Task: estimate the Boltzmann equation in PET-OMat, on a structure that the potential relaxed and DFT didn't result for ErSCl [Pmmn] (temperature: 300).
Answer: direction-averaged lattice thermal conductivity at 300 K from the phonon BTE with a machine-learning interatomic potential 6.15 W/mK, lattice thermal conductivity (LTC) along the highest-LTC direction, MLFF-based BTE, 300 K 10.47 W/mK, MLIP-BTE phonon thermal conductivity at 300 K, minimised over all directions 0.62 W/mK, ratio of maximum to minimum directional lattice thermal conductivity at 300 K from the Boltzmann transport equation with a machine learning interatomic potential 16.99, isotopically pure mean κL at 300 K (MLIP, BTE) 6.22 W/mK and mean relative phonon linewidth at 300 K (BTE, machine-learning potential) 2.0 %

Q: What does Boltzmann equation in PET-MAD (on a structure that the potential relaxed and DFT didn't) give for Bi2SnTe4 [R-3m] (temperature: 300)?
A: The direction-averaged lattice thermal conductivity at 300 K from the phonon BTE with a machine-learning interatomic potential is 1.10 W/mK, the lattice thermal conductivity (LTC) along the highest-LTC direction, MLFF-based BTE, 300 K is 1.50 W/mK, the MLIP-BTE phonon thermal conductivity at 300 K, minimised over all directions is 0.50 W/mK, the ratio of maximum to minimum directional lattice thermal conductivity at 300 K from the Boltzmann transport equation with a machine learning interatomic potential is 3.20, the isotopically pure mean κL at 300 K (MLIP, BTE) is 1.10 W/mK and the mean relative phonon linewidth at 300 K (BTE, machine-learning potential) is 3.5 %.

Task: estimate the Boltzmann equation in PET-MAD, on a structure that the potential relaxed and DFT didn't result for CsScS3 [P2_1/c] (temperature: 300).
Answer: direction-averaged lattice thermal conductivity at 300 K from the phonon BTE with a machine-learning interatomic potential 1.13 W/mK, lattice thermal conductivity (LTC) along the highest-LTC direction, MLFF-based BTE, 300 K 2.76 W/mK, MLIP-BTE phonon thermal conductivity at 300 K, minimised over all directions 0.30 W/mK, ratio of maximum to minimum directional lattice thermal conductivity at 300 K from the Boltzmann transport equation with a machine learning interatomic potential 9.30, isotopically pure mean κL at 300 K (MLIP, BTE) 1.14 W/mK and mean relative phonon linewidth at 300 K (BTE, machine-learning potential) 4.3 %

Task: estimate the Boltzmann equation in PET-MAD, on a structure that the potential relaxed and DFT didn't result for TlCuHfSe3 [Cmcm] (temperature: 300).
Answer: direction-averaged lattice thermal conductivity at 300 K from the phonon BTE with a machine-learning interatomic potential 0.87 W/mK, lattice thermal conductivity (LTC) along the highest-LTC direction, MLFF-based BTE, 300 K 1.27 W/mK, MLIP-BTE phonon thermal conductivity at 300 K, minimised over all directions 0.25 W/mK, ratio of maximum to minimum directional lattice thermal conductivity at 300 K from the Boltzmann transport equation with a machine learning interatomic potential 5.13, isotopically pure mean κL at 300 K (MLIP, BTE) 0.88 W/mK and mean relative phonon linewidth at 300 K (BTE, machine-learning potential) 5.3 %

Q: What does Boltzmann equation in PET-MAD, on a structure that the potential relaxed and DFT didn't give for TlLa2CuS4 [Cmcm] (temperature: 300)?
A: The direction-averaged lattice thermal conductivity at 300 K from the phonon BTE with a machine-learning interatomic potential is 0.77 W/mK, the lattice thermal conductivity (LTC) along the highest-LTC direction, MLFF-based BTE, 300 K is 1.05 W/mK, the MLIP-BTE phonon thermal conductivity at 300 K, minimised over all directions is 0.45 W/mK, the ratio of maximum to minimum directional lattice thermal conductivity at 300 K from the Boltzmann transport equation with a machine learning interatomic potential is 2.32, the isotopically pure mean κL at 300 K (MLIP, BTE) is 0.77 W/mK and the mean relative phonon linewidth at 300 K (BTE, machine-learning potential) is 5.6 %.

Q: What does Boltzmann equation in PET-OMAD, on a structure that the potential relaxed and DFT didn't give for K2PdAs2 [Cmcm] (temperature: 300)?
A: The direction-averaged lattice thermal conductivity at 300 K from the phonon BTE with a machine-learning interatomic potential is 0.57 W/mK, the lattice thermal conductivity (LTC) along the highest-LTC direction, MLFF-based BTE, 300 K is 0.75 W/mK, the MLIP-BTE phonon thermal conductivity at 300 K, minimised over all directions is 0.46 W/mK, the ratio of maximum to minimum directional lattice thermal conductivity at 300 K from the Boltzmann transport equation with a machine learning interatomic potential is 1.63, the isotopically pure mean κL at 300 K (MLIP, BTE) is 0.57 W/mK and the mean relative phonon linewidth at 300 K (BTE, machine-learning potential) is 6.8 %.

Task: estimate the Boltzmann equation in PET-MAD (on a structure that the potential relaxed and DFT didn't) result for Bi2PtTe2Se3 [R-3m] (temperature: 300).
Answer: direction-averaged lattice thermal conductivity at 300 K from the phonon BTE with a machine-learning interatomic potential 4.40 W/mK, isotopically pure mean κL at 300 K (MLIP, BTE) 4.50 W/mK, mean relative phonon linewidth at 300 K (BTE, machine-learning potential) 2.7 % and thermal-conductivity-weighted median phonon mean free path at 300 K from the BTE with a machine-learning interatomic potential 49.5 nm

Task: estimate the Boltzmann equation in PET-OMAD (on a structure that the potential relaxed and DFT didn't) result for BaAl2F8 [C2/m] (temperature: 300).
Answer: direction-averaged lattice thermal conductivity at 300 K from the phonon BTE with a machine-learning interatomic potential 2.20 W/mK, lattice thermal conductivity (LTC) along the highest-LTC direction, MLFF-based BTE, 300 K 3.00 W/mK, MLIP-BTE phonon thermal conductivity at 300 K, minimised over all directions 0.80 W/mK, ratio of maximum to minimum directional lattice thermal conductivity at 300 K from the Boltzmann transport equation with a machine learning interatomic potential 3.55, isotopically pure mean κL at 300 K (MLIP, BTE) 2.20 W/mK and mean relative phonon linewidth at 300 K (BTE, machine-learning potential) 6.7 %